Calculated properties

KTi5O4 (P63mc) by r2SCAN+rVV10 -> magnetic moment 0.00 μ_B/atom
Tb2MgS4 (Fd-3m, #227) by r²SCAN (remark: 4f moments left out) -> magnetic moment 0.00 μ_B/atom
Nd2Rh2Al (Immm) by r²SCAN (remark: 4f moments left out) -> magnetic moment 0.00 μ_B/atom
PbLa2O4 (R-3m, #166) by r²SCAN -> magnetic moment 0.00 μ_B/atom
CuZn3Zr4N8 (Cm) by r²SCAN (remark: the magnetic order is undecided) -> magnetic moment 0.00 μ_B/atom
ordered Rb0.25Na0.5Li0.25ScO2 (R-3m, #166) by HSE06 -> magnetic moment 0.00 μ_B/atom
Ba2CeYTi2N6 (P21) by r²SCAN (remark: the magnetic order is undecided) -> magnetic moment 0.08 μ_B/atom
BaHfGe3O9 (P-6c2) by r²SCAN -> magnetic moment 0.00 μ_B/atom
Mg3Ta4O12F2 (P21/c, #14) by r²SCAN -> magnetic moment 0.00 μ_B/atom
Ca3PbSe4 (P2/c, #13) by r²SCAN -> magnetic moment 0.00 μ_B/atom
In3AsSe3 (Pmn21, #31) by r2SCAN+rVV10 -> magnetic moment 0.00 μ_B/atom
Y3ScSb4 (Pm-3m, #221) by r2SCAN+rVV10 -> magnetic moment 0.00 μ_B/atom